Simulation summary

According to r²SCAN, Ir substituting for In in InSb (P3m1) (1 in 18) has a lattice constant a of 4.603 Å, a lattice constant c of 7.588 Å, a mean distance from the doped site to its 4 nearest neighbours of 2.552 Å and a change in volume per atom of -1.105 %.
At the HSE level, a N dopant on an O site (site 1 of 6) in Hg2CdSeO6 (P-1, #2) (on 1 of 24 sublattice sites) shows a lattice constant a of 6.896 Å, a lattice constant b of 7.215 Å, a lattice constant c of 7.677 Å, a mean distance from the doped site to its nearest neighbour of 1.758 Å and a change in volume per atom of 0.615 %.
According to r²SCAN, HfZr3Bi4 (Pmmn) has a lattice constant a of 5.593 Å, a lattice constant b of 11.19 Å and a lattice constant c of 6.591 Å.
According to r²SCAN, Nb3Mo3CoAl (R3) has a lattice constant a of 7.098 Å and a lattice constant c of 8.697 Å.